DFT results

Task: estimate the scalar-relativistic LDA result for an isolated pair of neutral O and Tc atoms (lowest electronic state found, classical scattering by the repulsive part of the potential, by centre-of-mass energy) (remark: not checked against measurements).
Answer: momentum-transfer cross section at 100 eV 2.41 Å², momentum-transfer cross section at 300 eV 1.54 Å², momentum-transfer cross section at 1000 eV 0.798 Å² and momentum-transfer cross section at 3000 eV 0.362 Å²